First-principles data

adsorbate-free Rh(111) surface, ordered monolayer of the phosphonic acid C12H24F3O3P (R-PO(OH)2 → RPO3H* + ½ H2, R = 12,12,12-trifluorododecyl), 4.6 molecules per nm², 2 per cell; optB88-vdW on rev-vdW-DF2 geometries (remark: not checked against measurements; noisy by about 0.05 eV); work function of the bare surface 5.47 eV
oxygen vacancy (V_O) in a-In2O3, mean over samples; HSE06 (relaxed in HSE06) + transition-state theory with r2SCAN prefactors (remark: a learned potential made the glass; not checked against measurements; some of HISS's saddles weren't converged); common logarithm of the defect's effective diffusion coefficient in cm² s⁻¹, 100 °C, EF = EC, trapping at charge 0 included -17.3; common logarithm of the defect's effective diffusion coefficient in cm² s⁻¹, 200 °C, EF = EC, trapping at charge 0 included -13.8
aqueous cleavage of the Si-O bond of Si(OH)2-O in the ring Si(OH)2O(SiH2O)3 (a cluster model of SiO2) by F⁻ with NH4⁺, 3 further explicit waters, etchant at 1 mol/L, its parts already together, associative path; PBE0-D3(BJ)/SMD//B3LYP-D4 (remark: this method missed its lab check); Gibbs free energy barrier at 25 °C (largest rise from the reactants or any preceding minimum) 60.7 kJ/mol; log₁₀(k_TST/s⁻¹) per bond (25 °C, [preassociated etchant] = 1 M) 2.2
perovskite BaTiO3 with K substituting for 2 Ba and 1 missing O per 8 formula units, lowest arrangement found, stress-free, space group Cm, pseudocubic axes a ≤ b ≤ c; LDA (remark: not checked against measurements); unit-cell dimension a 3.916 Å; lattice parameter b 3.916 Å; unit cell parameter c 3.980 Å; volume per f.u. 61.03 Å3; average cation–anion–cation bond angle between linked octahedra 171.3 degrees; maximum deviation of the cell angles from 90° 0.1 degrees
adjacent Hf-on-W and O-on-Se substitution pair in suspended monolayer 2H-WSe2; HSE06 (remark: such values missed their lab check); (0/−) level relative to the valence band maximum 0.71 eV; (0/−) level's depth below the conduction band minimum 1.37 eV; ε(0/-1) vs. vacuum -4.77 eV; (−/2−) level relative to the valence band maximum 1.68 eV; (−/2−) level's depth below the conduction band minimum 0.40 eV; ε(-1/-2) vs. vacuum -3.79 eV
rutile SnO2 (P42/mnm), Au on Sn's site, charge -1, spin 1, about D2h symmetry; PBEsol on HSE06 geometries (remark: the ground state is unsure); total net spin on gold atoms 0.89 electrons; total net spin on oxygen atoms 1.04 electrons; total net spin on tin atoms 0.07 electrons
SiMe3Cl adsorbed on Cu(100), with half a layer of Cl in fourfold hollows (c(2×2)), coverage 0.99 per nm², intact; r2SCAN+rVV10; surface preparation energy (distortion to the adsorption geometry) 0.00 eV; deformation energy of the adsorbate 0.00 eV; interaction energy of the strained adsorbate and surface in the distortion/interaction analysis -0.36 eV; ΔEc,nl on adsorption (nonlocal dispersion term) -0.30 eV
ordered Hf0.5Zr0.5O2 (Pc, #7), hafnium-site iron (Fe_{Hf}), net spin 4 μB at charge +2 and 5 μB at charge +1, in a metastable form at charge +1; r2SCAN + one-dimensional multiphonon theory with HSE06 coupling (remark: the same atoms are lower as another defect; a lower electronic state was found; the host also self-traps holes; such values missed their lab check badly, and real capture can be far faster); hole-capture cross section of the +1 charge state at 300 K, direct multiphonon process 2.4e-17 cm²
amorphous In-Ga-Zn-O (In:Ga:Zn = 1:4:1), Ga atom (neighbours O at 1.87, 1.88, 1.91, 1.94 and 2.30 Å; nearest metal Zn at 2.98 Å; 2.84 Å from the defect) at interstitial H (charge +1; as a hydroxyl; nearest metals Ga at 2.3 Å, In at 2.5 Å, In at 2.5 Å, Ga at 2.6 Å and Ga at 2.8 Å); r2SCAN (remark: not checked against measurements; a learned potential made the glass; without the cell's charged background, about 0.2 eV higher per unit of positive charge; with the core hole its sign may differ); initial-state gallium 1s core-electron binding energy minus its mean value in the film without defects 0.48 eV; initial-state Ga 1s core-level binding energy shift relative to the same atom in the defect-free structure 0.48 eV
hydroxylated (101) face of α-cristobalite SiO2 with 4.9 OH nm⁻² present as single silanols, band of the Al-C stretch of CH3 bonded to Al (mixed with the antisymmetric Al-O stretch of O bonded to two Al and C; one mode per cell) at the reacting site after the step O-SiMe3* + [AlMe2(OiPr)]2 → O-Al2Me3(OiPr)2* + SiMe4 (earlier: SiMe3(NMe2) binds at O-H and loses NMe2 as HNMe2), 1.6 nm² cell; PBEsol (remark: such values missed their lab check in r2SCAN+rVV10; the product may have lower forms; less sure, as it couples to atoms that were held); harmonic wavenumber 689 cm⁻¹
antipolar Pbca phase of HfO2 with La substituted on 6.25% of the cation sites and 1.56% of the O sites vacant for charge compensation, clamped to the polar phase's (111) plane at -1% biaxial strain, in its own lowest orientation, one quasi-random Hf30La2O63 cell; r2SCAN+rVV10 (remark: not checked against measurements); energy relative to the polar o-phase (Pca2_1) film -10.5 meV per formula unit
BeSe (F-43m), in tension along [111], other stresses relaxed; r2SCAN; interatomic distance of the most elongated Be-Se neighbor pair at 0% strain in tension 2.238 Å; interatomic distance of the most elongated Be-Se neighbor pair at 1% strain in tension 2.253 Å; interatomic distance of the most elongated Be-Se neighbor pair at 2.5% strain in tension 2.279 Å; interatomic distance of the most elongated Be-Se neighbor pair at 5% strain in tension 2.327 Å; interatomic distance of the most elongated Be-Se neighbor pair at 7.5% strain in tension 2.384 Å; interatomic distance of the most elongated Be-Se neighbor pair at 10% strain in tension 2.456 Å